{"formula": "ordered Ta2.5Nb0.5Cd2", "sg": "Cmmm", "xc": "r2SCAN meta-GGA", "near-Fermi-level density of states (DOS, window half-width ≈ 0.4 eV) [states/eV per atom]": 0.507, "formation energy referenced to the I4/mmm phases of Ta3Cd2 and Nb3Cd2 [meV atom⁻¹]": 1.267}
{"formula": "ordered Sn0.75Si0.75Ge0.5C", "sg": "Cm", "case": "neutral Ge(Sn) defect (next to 4 C), 36-atom simulation cell, with respect to the elemental phases", "xc": "DFT (PBEsol)", "ΔE_f [eV]": 0.59}
{"formula": "HfTi2SiO8", "sg": "Imm2", "case": "(100) surface, 9.6 Å film", "xc": "HSE06 hybrid DFT", "computed E_g [eV]": 2.83}
{"formula": "CuAu-ordered CuInS2", "sg": "P-4m2", "case": "Ta substituting for In, 1 in 8", "xc": "r2SCAN meta-GGA", "substitutional energy [eV]": 1.07}
{"formula": "LaPdAuIn", "sg": "R3m", "case": "Cd(Au) defect, substituted fraction x = 1/8", "xc": "SOGGA", "remark": "doubtful: it includes the strain energy of another functional's geometry", "substitutional energy [eV]": 0.66}
{"formula": "TiAu2", "sg": "I4/mmm", "case": "Si(Au) defect, substituted fraction x = 1/18", "xc": "DFT (PBEsol)", "near-Fermi-level density of states (DOS, window half-width ≈ 0.4 eV) [states/eV per atom]": 0.710}
{"formula": "V4Cr5", "sg": "I4/mmm", "case": "(1 1 0) surface, 18.3 Å slab", "xc": "PET-OMat-S (machine-learned potential)", "γ_surf [J/m2]": 2.82}
{"formula": "CsRhSe2", "sg": "P-3m1", "case": "neutral Rh(i) defect, 36-atom simulation cell, with respect to the elemental phases", "xc": "DFT-LDA", "remark": "doubtful: it includes the strain energy of another functional's geometry", "ΔE_f [eV]": 2.09}
{"formula": "Mn2Pt6Ni", "sg": "Fmmm", "case": "(001) surface, 11.6 Å film", "xc": "DFT (PBEsol)", "remark": "not the ground state", "near-Fermi-level density of states (DOS, window half-width ≈ 0.2 eV) [states/eV per atom]": 1.078, "spin polarization near E_F [%]": 33.67, "highest spin moment of any atom [μ_B]": 3.837}
{"formula": "ZrFe4P2", "sg": "P42/mnm", "case": "neutral Fe(Zr) defect, 28-atom simulation cell, with respect to the elemental phases", "xc": "MACE-MPA-0 (machine-learned potential)", "ΔE_f [eV]": 3.67}
{"formula": "Sc3Sb2S", "sg": "P-3m1", "xc": "optB88-vdW", "remark": "doubtful: it includes the strain energy of another functional's geometry", "ΔH_f [eV atom⁻¹]": -1.33}
{"formula": "MgZr3N4", "sg": "I4/mmm", "case": "(1 0 0) surface, 4.5 Å slab", "xc": "HISS", "remark": "doubtful: it includes the strain energy of another functional's geometry", "γ_surf [J/m2]": 1.65}
{"formula": "CaO4Cl2", "case": "neutral V(O) defect in a sheet, supercell size: 28 atoms", "xc": "r2SCAN meta-GGA", "remark": "doubtful", "electron affinity (EA) [eV]": 1.71}
{"formula": "CoPt3Ni4", "sg": "C2", "xc": "MACE-MPA-0 (machine-learned potential)", "volume [Å³/atom]": 12.9}
{"formula": "OsSi2 (osmium disilicide)", "sg": "Cmce", "case": "(0 0 1) surface, 10.3 Å slab", "xc": "TM", "remark": "doubtful", "E_vac − E_F [eV]": 4.93}
{"formula": "Na2NiVF7", "sg": "Imma", "case": "neutral V-on-Ni antisite, 44-atom cell", "xc": "r2SCAN+rVV10", "remark": "not the ground state", "net spin magnetic moment per cell [μ_B]": 17, "highest spin moment of any atom [μ_B]": 1.977}
{"formula": "Y3AsTe2", "sg": "P-3m1", "case": "neutral As vacancy, 54-atom cell", "xc": "HISS", "near-Fermi-level density of states (DOS, window half-width ≈ 0.4 eV) [states/eV per atom]": 0.412}
{"formula": "Ti5TaAl2C4", "sg": "P-3m1", "case": "neutral V(Ti) defect (site 3 of 3), 48-atom simulation cell, with respect to the elemental phases", "xc": "N12", "remark": "doubtful: it includes the strain energy of another functional's geometry", "ΔE_f [eV]": 7.91}
{"formula": "Sc2CF2", "sg": "R-3m", "xc": "vdW-DF2", "computed E_g [eV]": 1.07}
{"formula": "BeZn3Se4", "sg": "P-43m", "case": "Cl(Se) defect, substituted fraction x = 1/16", "xc": "r2SCAN0", "computed largest energy gap near the Fermi level [eV]": 1.914, "computed electronic gap between occupied and empty levels [eV]": 1.205, "net spin magnetic moment per cell [μ_B]": 1, "highest spin moment of any atom [μ_B]": 0.064}
{"formula": "CoFe", "sg": "Pm-3m", "measured": "saturation moment per atom 2.5 μB (0 K)", "xc": "DFT-LDA", "magnetic moment [μB/atom]": 2.14}
{"formula": "NiV2O6", "sg": "Amm2", "case": "(010) surface, 8.0 Å film", "xc": "r2SCAN+rVV10", "highest spin moment of any atom [μ_B]": 1.648}
{"formula": "GeSe (germanium(II) selenide)", "sg": "R-3m", "case": "isolated sheet, layer count 2", "xc": "HSE06 hybrid DFT", "remark": "doubtful", "effective mass of electrons [m0]": 0.14}
{"formula": "ordered In0.25Ga0.75Se0.75S0.25", "case": "isolated sheet", "xc": "DFT (PBEsol)", "electron affinity (EA) [eV]": 4.04}
{"formula": "W2Fe3Si", "sg": "P63/mmc", "case": "Hf substituting for W, 8.33% Hf", "xc": "v2-sregTM", "near-Fermi-level density of states (DOS, window half-width ≈ 0.4 eV) [states/eV per atom]": 0.870, "spin polarization near E_F [%]": -23.79, "net spin magnetic moment per cell [μ_B]": 29.45, "highest spin moment of any atom [μ_B]": 1.628}
{"formula": "RuZnSn4", "sg": "I4/mcm", "case": "Mn(Ru) defect, substituted fraction x = 1/4", "xc": "r2SCAN meta-GGA", "lattice constant a [angstrom]": 6.762, "cell length c [angstrom]": 10.91, "average bond length at the dopant site (10 nearest neighbors) [angstrom]": 2.779, "change in average atomic volume [%]": -0.746}
{"formula": "NbWSnS6", "case": "isolated sheet", "xc": "r2SCAN meta-GGA", "E_vac − E_F [eV]": 5.91}
{"formula": "LaCrOSe2", "sg": "C2/m", "case": "(0 1 0) surface, 7.7 Å slab", "xc": "DFT-LDA", "computed E_g [eV]": 0.00}
{"formula": "Cs2TlAs", "sg": "P21/m", "xc": "HSE06 hybrid DFT", "computed largest energy gap near the Fermi level [eV]": 0.404, "computed electronic gap between occupied and empty levels [eV]": 0.404}
{"formula": "SbAsO3", "sg": "P21/c", "case": "sheet, 2 layers", "xc": "rVV10", "cleaving energy [J/m2]": 0.46}
{"formula": "ordered Sn0.5Ge1.5C", "sg": "P3m1", "case": "neutral Ge(i) defect, supercell size: 24 atoms", "xc": "r2SCAN+D3(BJ)", "near-Fermi-level density of states (DOS, window half-width ≈ 0.4 eV) [states/eV per atom]": 0.136}
{"formula": "Sc6NiGa2", "sg": "P-62m", "xc": "HSE06 hybrid DFT", "near-Fermi-level density of states (DOS, window half-width ≈ 0.4 eV) [states/eV per atom]": 0.596, "spin polarization near E_F [%]": 34.77, "highest spin moment of any atom [μ_B]": 0.351}